DFT results

We ran DFT (PBEsol) on YIn₂GaN₄ [No. 25] and found that its elastic-constant Debye temperature TD is 370.5 K.
When CaPt₃Ga₄ [No. 123] is calculated with PET-OMAD-S (machine-learned potential), the arithmetic mean of the Voigt and Reuss shear moduli is 16.87 GPa, the aggregate Young's modulus Y (VRH) is 48.07 GPa, the elastic modulus C11 is 117.5 GPa, the elastic modulus C12 is 90.58 GPa, the elastic modulus C13 is 108.4 GPa and the elastic modulus C33 is 146.9 GPa.
We ran GFN1-xTB (tight binding) on InB5P4As2 [P3m1] and found that its minimum optical phonon frequency ω_min at the Γ point (imaginary modes negative) is 22.26 1/cm.
We ran MACE-MPA-0 (machine-learned potential) on ZrAgAu₄ [No. 216] and found that its E_f is -0.12 eV/atom.